Crystal, Space group, Functional, Cohesive energy correction ΔE_coh from AFQMC [eV atom⁻¹]
CuZn2GaTe4, I-42m, AFQMC on cohesion (against r2SCAN), 0.03
RbKS, F-43m, AFQMC on cohesion (against r2SCAN+rVV10), -0.06
BaBe₂P₂O₈, No. 164, AFQMC on cohesion (against r2SCAN), -0.08
Li2CaGeSe4, I-42m, AFQMC on cohesion (against r2SCAN), 0.06
AlSiTe3, R-3, AFQMC on cohesion (against r2SCAN), 0.10
CaMgSi (calcium magnesium silicide), No. 62, AFQMC on cohesion (against r2SCAN), -0.16
AlSiO₃, No. 162, AFQMC on cohesion (against r2SCAN), 0.02
AlSiCN, No. 26, AFQMC on cohesion (against r2SCAN), 0.03
Sn₂SeS, No. 26, AFQMC on cohesion (against r2SCAN+rVV10), -0.04
RbNa₂P (rubidium sodium phosphide), No. 59, AFQMC on cohesion (against r2SCAN+rVV10), -0.08
Ca2(O2)F2, P-3m1, AFQMC on cohesion (against r2SCAN+rVV10), -0.25
MgGeTeO₆, No. 163, AFQMC on cohesion (against r2SCAN), -0.02